compound, symmetry, method, result
Ba₆PSe₂Br₃, C2/m, r2SCAN+rVV10, dNN(Ba–P) 3.14 angstrom; dNN(Ba–Se) 3.23 angstrom; dNN(Ba–Br) 3.37 angstrom
Y₂Ga₉Al, P4/mmm, r2SCAN, dNN(Ga–Al) 2.79 angstrom; nearest-neighbour Ga–Ga distance 2.79 angstrom; dNN(Y–Ga) 3.01 angstrom
Sc₂Ir₁₂Si₇, P6̄, r2SCAN, dNN(Ir–Si) 2.28 angstrom; dNN(Sc–Si) 2.99 angstrom
Y₂SnGe₂, P4/mbm, r2SCAN, nearest-neighbour Ge–Ge distance 2.52 angstrom; dNN(Sn–Ge) 2.96 angstrom; dNN(Y–Ge) 2.98 angstrom
Mg₂HfPt, F4̄3m, r2SCAN, dNN(Mg–Hf) 2.84 angstrom; nearest-neighbour Mg–Mg distance 2.84 angstrom; dNN(Mg–Pt) 2.84 angstrom
NiPtGa6, C2/m, r2SCAN, dNN(Ni–Ga) 2.38 angstrom; dNN(Pt–Ga) 2.51 angstrom
Zr₂MnRh, P4/mmm, r2SCAN, dNN(Zr–Rh) 2.84 angstrom; dNN(Zr–Mn) 2.87 angstrom
Hf₃Mo₂Pt, P3̄m1, r2SCAN, dNN(Hf–Mo) 2.80 angstrom; dNN(Hf–Pt) 2.84 angstrom
Sc5Mg2Rh2In, P4/mbm, r2SCAN, dNN(Sc–Rh) 2.59 angstrom; dNN(Sc–In) 3.05 angstrom; dNN(Mg–Rh) 3.18 angstrom
Pd₉Cu₂In, P4/mmm, r2SCAN, dNN(Pd–Cu) 2.70 angstrom; nearest-neighbour Pd–Pd distance 2.70 angstrom; dNN(Pd–In) 2.77 angstrom
BaIr₄In₆, I4̄2m, r2SCAN, dNN(Ir–In) 2.62 angstrom; dNN(Ba–In) 3.46 angstrom
Ni₃Pd₅, Cmmm, r2SCAN, dNN(Ni–Pd) 2.57 angstrom; nearest-neighbour Pd–Pd distance 2.67 angstrom
Pd₆BeSb₂, P6̄2m, r2SCAN, dNN(Pd–Be) 2.40 angstrom; dNN(Pd–Sb) 2.66 angstrom
HfCoRhSn, F-43m, r2SCAN, dNN(Co–Sn) 2.76 angstrom; dNN(Hf–Co) 2.76 angstrom; dNN(Hf–Rh) 2.76 angstrom
Zr4GeAs, P4/mcc, r2SCAN, nearest-neighbour As–As distance 2.74 angstrom; nearest-neighbour Ge–Ge distance 2.74 angstrom; dNN(Zr–As) 2.84 angstrom
Cr3Pd12In, P4/mmm, r2SCAN, nearest-neighbour Pd–Pd distance 2.74 angstrom; dNN(Cr–Pd) 2.75 angstrom; dNN(Pd–In) 2.77 angstrom
Hf₆FeSb₂, P6̄2m, r2SCAN, dNN(Hf–Fe) 2.58 angstrom; dNN(Hf–Sb) 2.97 angstrom
Sc₅ZrPt₆, Immm, r2SCAN, dNN(Zr–Pt) 2.82 angstrom; dNN(Sc–Pt) 2.83 angstrom
Rb₂AuNbS₄, Fddd, r2SCAN+rVV10, dNN(Nb–S) 2.31 angstrom; dNN(Au–S) 2.49 angstrom; dNN(Rb–S) 3.40 angstrom
Sc₄SbP₂, Cmcm, r2SCAN, dNN(Sc–P) 2.55 angstrom; dNN(Sc–Sb) 2.90 angstrom
ScCrC₂, P6₃/mmc, r2SCAN, nearest-neighbour C–C distance 1.53 angstrom; dNN(Cr–C) 2.03 angstrom; dNN(Sc–C) 2.40 angstrom
La₆BiSb₂Se₃, C2/m, r2SCAN+rVV10, dNN(La–Se) 3.09 angstrom; dNN(La–Sb) 3.20 angstrom; dNN(La–Bi) 3.23 angstrom
gadolinium arsenide (GdAs), Fm3̄m, r2SCAN+rVV10, dNN(Gd–As) 2.93 angstrom
Sc4GeBiSe2, P2/m, r2SCAN, dNN(Sc–Ge) 2.73 angstrom; dNN(Sc–Se) 2.75 angstrom; dNN(Sc–Bi) 2.88 angstrom
Cs2FeVS4, Fddd, r2SCAN+rVV10, dNN(V–S) 2.20 angstrom; dNN(Fe–S) 2.27 angstrom; dNN(Cs–S) 3.52 angstrom
RbNiPaSe₃, Cmcm, r2SCAN+rVV10, dNN(Ni–Se) 2.39 angstrom; dNN(Pa–Se) 2.76 angstrom; dNN(Rb–Se) 3.37 angstrom
Cs₆Au₃ICl₂, C2/m, r2SCAN+rVV10, dNN(Cs–Cl) 3.46 angstrom; dNN(Cs–Au) 3.48 angstrom; dNN(Cs–I) 3.70 angstrom
CsAlCr₂O₈, C2/m, r2SCAN, dNN(Cr–O) 1.60 angstrom; dNN(Al–O) 1.89 angstrom; dNN(Cs–O) 3.16 angstrom
Sc₄Ni₂PtAu, R3̄m, r2SCAN, dNN(Sc–Ni) 2.72 angstrom; dNN(Sc–Pt) 2.77 angstrom; dNN(Sc–Au) 2.83 angstrom
Gd3AgSiS7, P63, r2SCAN, dNN(Si–S) 2.10 angstrom; dNN(Ag–S) 2.42 angstrom; dNN(Gd–S) 2.81 angstrom
Y2RhCuGa4, Amm2, r2SCAN, nearest-neighbour Ga–Ga distance 2.55 angstrom; dNN(Cu–Ga) 2.56 angstrom; dNN(Rh–Ga) 2.59 angstrom; dNN(Y–Rh) 2.88 angstrom; dNN(Y–Cu) 2.91 angstrom
K₃TlTe₄, Immm, r2SCAN+rVV10, nearest-neighbour Te–Te distance 2.79 angstrom; dNN(Tl–Te) 3.20 angstrom; dNN(K–Te) 3.57 angstrom